Computed values

A Ga atom (bonded to 4 O; 3.74 Å from the defect) at interstitial H (charge +1; as a hydroxyl; nearest metals Zn at 2.4 Å, Zn at 2.5 Å, Ga at 2.6 Å, Zn at 2.7 Å and Ga at 3.0 Å) in a-GaZnO (Ga:Zn = 2:1) was studied in HSE06 on r2SCAN geometries (remark: such values missed their lab check; a learned potential made the glass; includes a lasting rearrangement of the glass), where its quadrupole coupling C_Q of ⁷¹Ga equals 16.1 MHz.
A Ga atom (bonded to 5 O; 3.85 Å from the defect) at interstitial H (charge -1; as a hydroxyl; nearest metals Ga at 2.6 Å, In at 2.7 Å, Ga at 2.8 Å, Ga at 3.1 Å and Ga at 3.2 Å) in a-InGaO (In:Ga = 1:5) was studied in HSE06 on r2SCAN geometries (remark: such values missed their lab check; a learned potential made the glass; metals trap two of the electrons, and in HSE06 such forms are almost never as stable as charge +1; includes a lasting rearrangement of the glass), where its quadrupole coupling C_Q of ⁷¹Ga equals 14.5 MHz.
Within HSE06 on r2SCAN geometries, a Ga atom (bonded to 4 O; 3.28 Å from the defect) at an O vacancy (charge 0; the missing O was bonded to 1 In and 2 Ga; nearest metals Ga at 1.8 Å, In at 1.8 Å, Ga at 2.6 Å, Ga at 3.3 Å and Ga at 3.3 Å) in amorphous multicomponent oxide with In, Ga and Zn cations in a mole ratio of 1:4:1 (remark: such values missed their lab check; a learned potential made the glass) is found to have a quadrupole coupling C_Q of ⁷¹Ga of 10.1 MHz.
A Ga atom (bonded to 4 O at 1.83 to 1.88 Å) in a-InGaO (In:Ga = 1:2) (defect-free, quenched sample 6) was studied in DFT-r2SCAN (remark: such values missed their lab check; a learned potential made the glass), where its quadrupole coupling C_Q of ⁷¹Ga equals 26.5 MHz and its field-gradient asymmetry η equals 0.60.
Within DFT-r2SCAN, a Ga atom (bonded to 6 O at 1.92 to 2.27 Å) in a-GaZnO (Ga:Zn = 1:1) (defect-free, quenched sample 7) (remark: such values missed their lab check; a learned potential made the glass) is found to have a quadrupole coupling C_Q of ⁷¹Ga of 13.6 MHz and a field-gradient asymmetry η of 0.75.
Within DFT-r2SCAN, a Ga atom (bonded to 4 O; to 5 O without the defect; 2.38 Å from the defect) at an O vacancy holding one H (charge -1; as H on metal; the missing O was bonded to 2 Ga and 2 Zn; nearest metals Ga at 1.8 Å, Zn at 2.2 Å, Ga at 2.4 Å, Zn at 3.3 Å and Ga at 3.6 Å) in amorphous In-Ga-Zn oxide (In:Ga:Zn = 1:3:2) (remark: such values missed their lab check; a learned potential made the glass; metals trap two of the electrons, and in HSE06 such forms are almost never as stable as charge +1) is found to have a quadrupole coupling C_Q of ⁷¹Ga of 21.4 MHz and a field-gradient asymmetry η of 0.06.
Within HSE06 on r2SCAN geometries, a Ga atom (bonded to 5 O; 3.92 Å from the defect) at an O vacancy (charge +2; the missing O was bonded to 2 Ga and 1 Zn; nearest metals Ga at 2.1 Å, Ga at 2.5 Å, Zn at 2.6 Å, Ga at 2.9 Å and Ga at 3.3 Å) in amorphous Ga-Zn oxide (Ga:Zn = 5:1) (remark: such values missed their lab check; a learned potential made the glass; includes a lasting rearrangement of the glass; the sign means little, as η is near 1) is found to have a quadrupole coupling C_Q of ⁷¹Ga of 8.1 MHz.
A Ga atom (bonded to 4 O; 3.38 Å from the defect) at an O vacancy (charge 0; the missing O was bonded to 3 Ga; nearest metals Ga at 1.4 Å, Ga at 1.7 Å, Ga at 2.3 Å, Ga at 3.3 Å and Ga at 3.4 Å) in Ga2O3 with an amorphous structure was studied in HSE06 on r2SCAN geometries (remark: such values missed their lab check; a learned potential made the glass; includes a lasting rearrangement of the glass; the sign means little, as η is near 1), where its quadrupole coupling C_Q of ⁷¹Ga equals 20.8 MHz.
A Ga atom (bonded to 4 O; 2.34 Å from the defect) at interstitial H (charge +1; as a hydroxyl; nearest metals Ga at 2.3 Å, In at 2.6 Å, In at 2.7 Å, In at 2.9 Å and In at 2.9 Å) in amorphous multicomponent oxide with In, Ga and Zn cations in a mole ratio of 2:3:1 was studied in HSE06 on r2SCAN geometries (remark: such values missed their lab check; a learned potential made the glass), where its quadrupole coupling C_Q of ⁷¹Ga equals 19.6 MHz.